Calculated properties

According to r2SCAN, the Mg-N pair (Mg_Ga–N_P) in zinc-blende gallium phosphide (defect charge of -1) (remark: such values missed their lab check, which had only other elements; one k-point can split like atoms by about 0.3 eV) has an initial-state Ga 2p BE shift vs. the perfect crystal (avg. of 3 atoms, 2.5 Å from defect center) of 0.00 eV, an initial-state P 2p BE shift vs. the perfect crystal (avg. of 3 atoms, 3.2 Å from defect center) of -0.89 eV, an initial-state P 2p BE shift vs. the perfect crystal (avg. of 5 atoms, 3.8 Å from defect center) of -0.25 eV, an initial-state Ga 2p BE shift vs. the perfect crystal (avg. of 5 atoms, 4.1 Å from defect center) of -0.41 eV, a P 2p binding energy shift relative to defect-free bulk in the initial-state approximation (single atom 4.5 Å from the defect centre) of -0.23 eV and an initial-state P 2p BE shift vs. the perfect crystal (avg. of 2 atoms, 4.6 Å from defect center) of -0.23 eV.
At the r2SCAN level, Be on Ga's site next to F on N's site in wurtzite GaN (P63mc) (charge +1) (remark: such values missed their lab check, which had only other elements) shows an initial-state Ga 2p BE shift vs. the perfect crystal (avg. of 2 atoms, 2.7 Å from defect center) of 1.10 eV, a Ga 2p binding energy shift relative to defect-free bulk in the initial-state approximation (single atom 2.8 Å from the defect centre) of 1.09 eV, an initial-state Ga 2p BE shift vs. the perfect crystal (avg. of 2 atoms, 3.7 Å from defect center) of 0.19 eV and an initial-state Ga 2p BE shift vs. the perfect crystal (avg. of 2 atoms, 3.9 Å from defect center) of 0.22 eV.